Simulation summary

r2SCAN+D3(BJ)+SOC predicts that the (0001) surface of WPt3 (P63/mmc) (9.2 Å film) has a calculated band-gap energy of 0.00 eV.
LAK predicts that PbRuO3 (P63mc, #186) has a calculated band-gap energy of 0.00 eV.
N12 gives TaV3Pt8Ni4 (I222) a calculated band-gap energy of 0.00 eV.
HISS+SOC gives a (010) surface slab of KLi2Sb (approximately 14 Å thick, indexed in the ordered unit cell, with Na on the outermost Li sites) a calculated band-gap energy of 1.01 eV.
DFT-LDA gives Pb3Sn2Se2Te3 (C2/m, #12) a calculated band-gap energy of 0.16 eV.
HSEsol gives a (100) slab of TaNb4Si3 (I4/mcm, #140) (10.0 Å thick) a calculated band-gap energy of 0.00 eV.
hybrid DFT (HSE06) predicts that Cu2AgTaSSe3 (Cm) has a calculated band-gap energy of 2.43 eV.
HISS gives a (10-10) film of Y2Pt4InAl (about 8 Å thick) a calculated band-gap energy of 0.00 eV.
hybrid DFT (HSE06) predicts that a (100) slab of Pb4SnSSe4 (I4/m, #87) (19.1 Å thick) has a calculated band-gap energy of 1.21 eV.
DFT (r2SCAN) gives Ba4SnPbBi5 (Pm, #6) a calculated band-gap energy of 0.00 eV.
SCAN+rVV10 gives a 2D sheet of HfZrSeTe3 (Cm, #8) (2-layer) a calculated band-gap energy of 0.00 eV.
DFT (PBEsol) predicts that the (11-20) surface of Ca2LaZn2Ga2 (R-3m) (8.8 Å film) has a calculated band-gap energy of 0.00 eV.
PBEsol+DMFT predicts that MgVN2 (R-3m) has a calculated band-gap energy of 0.00 eV.
HISS gives a (11-20) slab of HfTa3C2As2 (P3m1, #156) (8.3 Å thick) a calculated band-gap energy of 0.00 eV.
HSE12s predicts that a (100) slab of BaPt2Zn2 (I4/mmm, #139) (6.5 Å thick) has a calculated band-gap energy of 0.00 eV.
DFT (PBEsol) gives ZrPdSb (Pnma, #62) a calculated band-gap energy of 0.00 eV.